Task: estimate the r²SCAN result for Rh on the Os site in cubic OsAl (Pm-3m, #221) (rich limits set by the pure elements or spontaneous vacancies, ignoring other compounds) (remark: not checked against measurements).
Answer: Rh impurity formation energy in the Os-rich limit, referenced to bulk Rh -1.45 eV and Rh impurity formation energy in the Al-rich limit, referenced to bulk Rh -2.34 eV

Task: estimate the r²SCAN result for C on the Si site paired with an interstitial H atom in α-quartz silicon dioxide (net spin 0 μB at charge +1 and 1 μB at charge 0, in a metastable form at charge 0) (remark: one charge is never the lowest (negative U)).
Answer: ΔQ (+1/0) 3.03 amu^½ Å and largest atomic displacement between the +1 and 0 charge states 0.72 angstrom

Q: What does rev-vdW-DF2 give for Si2H6 adsorbed on Co/Si-terminated CoSi(100) precovered with 1.9 (EtCp) per nm² (1.56 nm² cell) (remark: this method missed its lab check on clean surfaces; it may split as it lands)?
A: The energy of adsorption (negative = exothermic) is -2.39 eV.

Task: estimate the r2SCAN ΔSCF on r2SCAN+rVV10 geometries result for a Cl atom (in ClMoO2; bonded to Mo) of the adsorbed product of the step Ge-H* + MoO2Cl2 → Ge-MoO2Cl* + HCl on Ge(111) surface with each outermost Ge atom capped by one H atom (coverage 0.80 per nm²) (remark: its lab check passed, but had no case like this; the product may have lower forms; less sure, as electrons probably drifted into a level that the hole pulls down).
Answer: binding energy E_b of the chlorine 2p3/2 level with respect to the vacuum level of the surface without adsorbates (calibrated to one measured line) 204.00 eV

Task: estimate the HSE06 at r2SCAN's lattice result for an interstitial H atom in zinc-blende boron monoarsenide (charge 0, C3v symmetry, local vibrational mode: the 2nd highest of 4, 2-fold degenerate) (remark: may lie within the host's longitudinal optical band).
Answer: harmonic wavenumber for a supercell of 64 lattice sites with single-k-point sampling 748 cm⁻¹

Q: What does harmonic transition-state theory on r2SCAN+rVV10//rev-vdW-DF2 give for the reaction HCHO* → HCO* + H* on Ru(0001) precovered with 1.9 (EtCp) per nm² (1.59 nm² cell) (remark: the same calculation in rev-vdW-DF2 missed its lab check on clean surfaces' barriers; any barrier to entering the layer is left out)?
A: The log10 of the reactive sticking coefficient at 300 °C, neglecting site blocking by the layer is 0.0.

Task: estimate the rev-vdW-DF2 result for the dissociation of adsorbed SiBr2Cl2 into adsorbed SiBrCl2 and Br on Mo/Si-terminated tetragonal MoSi2(110) (remark: this method missed its lab check; the saddle has no imaginary mode on a rigid slab; the barrier may be too low, as DFT didn't follow the whole path).
Answer: activation barrier relative to the adsorbed reactant 0.28 eV and transition-state level on the energy profile, with the gas-phase reactant as zero -1.99 eV

Task: estimate the DD-PBE0 result for O-site vacancy in 1:1 Ga:Sn amorphous oxide (cation atomic ratio) (mean over sites, Fermi level at the conduction band minimum, against ½O2) (remark: a learned potential made the glass; not checked against measurements).
Answer: defect formation energy E^f[X^q] for q = +2 3.92 eV

Task: estimate the LC-ωPBE-D3(BJ)/SMD//B3LYP-D4 result for the aqueous reaction Si(NH2)3-NH2 + HF + H3PO4 (Si–N cleavage, silicon nitride cluster model) (3 further explicit waters, etchant at 1 mol/L, its parts already together, an alternative to the lowest path found, associative path) (remark: this method missed its lab check; rough, as a constrained structure stands in for a saddle; ωB97M-V's Si-N barriers are far below those from measured etch rates).
Answer: effective activation Gibbs energy at 25 °C (maximum rise above the lowest preceding minimum, reactants included) 46.6 kJ/mol

Task: estimate the RPBE on r2SCAN geometries result for vacancy-assisted vanadium migration in tetragonal iridium dioxide (P42/mnm, #136) (on Ir's site, paired with a vacancy of Ir) (remark: the same calculation in r2SCAN missed its lab check).
Answer: activation energy for diffusion with a frozen-in vacancy concentration 3.49 eV

Q: What does RPBE//rev-vdW-DF2 give for the reaction Pt(CH3)2(CO)2* → Pt(CH3)2(CO)* + CO* on Si-terminated PtSi(011) (axes b < a < c) precovered with 5.7 I per nm² (1.58 nm² cell) (remark: the barrier may be too high, as the path starts above the reactants' lowest state; no saddle was found on the path)?
A: The barrier along the proposed path, relative to the gas-phase reactant is 1.44 eV.

Q: What does r2SCAN+rVV10 give for an unsupported 6-cation-layer slab model of the rutile (P42/mnm) TiO2 (110) surface (2×1 cell, bare, doped with 1 Hf for Ti per 38 Å² cell, dopants in the middle layers) (remark: not checked against measurements)?
A: The solution energy (taking up monoclinic HfO2 and giving off rutile TiO2) is 0.586 eV per Hf and the magnitude of the dopant-induced change in the vacuum potential step across the slab is 0.22 eV.

Q: What does rev-vdW-DF2 give for the reaction RuCp2* → Ru(Cp)* + (Cp)* on Al-terminated RuAl(100) precovered with 2.5 (Cp) per nm² (1.61 nm² cell) (remark: this method missed its lab check on clean surfaces' barriers; only an estimate, as no saddle converged; the clean surface's value is doubtful)?
A: The E_TS(covered) − E_TS(clean), both relative to the gas phase is 1.04 eV.

Task: estimate the RPBE at r2SCAN's lattice result for Ga on the Si site paired with an interstitial O atom in 4H-carborundum (P63mc, #186) (4H polytype, charge 0, Cs symmetry, local vibrational mode: the 2nd highest of 2, mostly of atoms other than the defect's O).
Answer: harmonic vibrational frequency 1000 cm⁻¹

Q: What does HSE give for La:HfO2 (polar Pca2_1, 12.5% cation substitution, adjacent cation planes ⊥ a filled in sequence, compensating vacancies on 3.12% of O sites) (stress-free, Hf28La4O62 cell) (remark: not checked against measurements)?
A: The VRH bulk modulus is 203 GPa and the shear modulus G (VRH) is 94 GPa.

Task: estimate the binary-encounter-Bethe (BEB) theory on G0W0 levels//ωB97X-D3(BJ) result for gaseous IrCl3Br (name: bromotrichloroiridium) (remark: not checked against measurements; a ground state's spin is unsure).
Answer: peak electron-impact total ionization cross section (TICS) 20.2 Å² and electron energy E_max at peak ionization cross section 68 eV

Task: estimate the DD-PBE0 on HSE06 geometries result for C on the N site paired with Li on the Al site in 2H-aluminium nitride (charge -2, spin 1/2, about C3v symmetry).
Answer: total spin population on the Al atoms 0.07 electrons, total spin population on the C atoms 0.69 electrons, total spin population on the Li atoms 0.08 electrons and total spin population on the N atoms 0.16 electrons

Q: What does HSE06 ΔSCF on r2SCAN geometries give for a Ga atom (with a share of the trapped electrons; neighbours O at 1.88, 1.95 and 2.03 Å; nearest metal Zn at 2.51 Å; 1.62 Å from the defect) at an O vacancy with one H 2.1 Å away (charge -1; as H on metal; the missing O was bonded to 1 Ga and 2 Zn; the metals nearest to the vacant site are Zn at 1.4 Å, Ga at 1.6 Å, Zn at 2.8 Å, Zn at 3.4 Å and Zn at 3.6 Å) in non-crystalline InGaZnO4 (remark: not checked against measurements; a learned potential made the glass; metals trap two of the electrons, and in HSE06 such forms are almost never as stable as charge +1; without the cell's charged background, about 0.2 eV higher per unit of positive charge)?
A: The Ga 2p core-level shift (CLS) from the mean Ga binding energy in the pristine film is -0.79 eV.

Q: What does r2SCAN on r2SCAN+rVV10 geometries give for one HCl molecule in glassy TiSi2O6 (at one cell's bottleneck, in a ring of 2 Ti, 4 Si and 6 O atoms, centred 1.8 Å from the nearest atom of the undisturbed glass, closest contact H to O 2.14 Å) (remark: not checked against measurements; a learned potential made the glass; for the intact gas, which may also react with the glass; counted from a lower form of the glass)?
A: The migration barrier from the lowest-energy site to the highest saddle point on the most favorable path through the glass is 1.86 eV.

Q: What does RPBE//r2SCAN+rVV10 give for the reaction Si-H* + SiH(NMe2)3 → Si-SiH(NMe2)2* + HNMe2 (ligand exchange on a hydrogen-ended surface) on H/Si(111) at a coverage of one H on each first-layer Si (1.15 nm² cell) (remark: not checked against measurements)?
A: The ΔE_ads of the pre-reaction complex (negative when bound) is 0.45 eV, the E_rxn (non-interacting reactants to non-interacting products) is 0.77 eV, the energy of the adsorbed products relative to the separated reactants, prior to desorption is 0.92 eV and the gaseous product desorption energy is -0.15 eV.

Q: What does B3LYP-D4/C-PCM with 12 explicit outer waters give for aqueous [ZnBr2(H2O)2] (tetrahedral, singlet) (remark: a structure keeps a stray imaginary mode)?
A: The average zinc–bromine bond length is 2.420 angstrom, the mean bond length ⟨Zn–O_w⟩ is 2.033 angstrom, the no. of H-bonds donated to outer H₂O is 4 and the n_HB accepted from outer-shell waters is 3.

Q: What does r2SCAN+rVV10 give for the band of the antisymmetric Mo-F stretch of F bonded to Ir and Mo (one mode per cell) at the reacting site after the step MoF6 → MoF5* + F* on bare Ir(111) (1.0 nm² cell) (remark: such values missed their lab check in r2SCAN+rVV10; the product may have lower forms)?
A: The harmonic frequency is 340 cm⁻¹.

Task: estimate the harmonic transition-state theory on rev-vdW-DF2 result for the reaction AlH2(iPr-amd)* → AlH2* + iPr-amd* on Al-terminated NiAl(100) (iPr-amd: N,N'-diisopropylacetamidinate) (remark: this method missed its lab check on barriers; the barrier may be far too high, as the path may not begin at the reactant's lowest pose).
Answer: log₁₀ of the forward rate constant k_f (s⁻¹) at 200 °C 6.8, log₁₀ of the forward rate constant k_f (s⁻¹) at 300 °C 8.0, log₁₀ of the forward rate constant k_f (s⁻¹) at 400 °C 8.9, common logarithm of the rate constant of the back reaction in s⁻¹ per site, at 300 °C and unit coverages 4.5 and log10 of the reaction probability per gas-surface collision at 300 °C 0.0

Task: estimate the rev-vdW-DF2//r2SCAN+rVV10 result for Br adsorbed on clean Mo(211), coverage 4.1 nm⁻² (0.97 nm² cell) (remark: r2SCAN+rVV10 missed its lab check on level shifts; r2SCAN+rVV10's magnetism here may be an artefact).
Answer: work function (WF) 4.79 eV and modification-induced work function change, ΔΦ 0.44 eV